thermal atomic layer deposition of IrAl from IrCl(CO)$_3$, followed by AlI$_3$ and then H$_2$, on the mixed Al/Ir-terminated IrAl(110) surface, doses: 10 Pa for 2 s then 100 Pa for 10 s then 100 Pa for 10 s, with 5 s purges
functional: a mean-field microkinetic model on RPBE//rev-vdW-DF2 (worse than guessing on published processes)
remark: this model missed its lab check; growth from the precursor alone may be false; the model has no sink for the precursor's carbon, so any that stays limits growth; saturation is unsure, as dense layers rebuild the surface; unlimited, CVD-like growth from an endless supply of gas; the amount may depend on the film's assumed reach
net Al growth per cycle (300 °C): 45 atoms/nm²
net Ir growth per cycle (300 °C): 45 atoms/nm²
net Al growth per cycle (400 °C): 59 atoms/nm²
net Ir growth per cycle (400 °C): 59 atoms/nm²

coherently strained Ir on Cu(110)
functional: rev-vdW-DF2
remark: the same calculation in r2SCAN+rVV10 missed its lab check on wetting
energy per atom to add monolayer 1 from the unstrained bulk metal (negative if it wets): 1.11 eV
energy per atom to add monolayer 2 from the unstrained bulk metal: 0.02 eV
energy per atom to add monolayer 3 from the unstrained bulk metal: 0.47 eV
change in surface energy from the first monolayer, against the bulk metal: 1.94 J/m²
binding energy per atom of the first monolayer against free atoms (positive if bound): 6.60 eV
energy per atom to bury the first monolayer under the substrate's top layer: -0.64 eV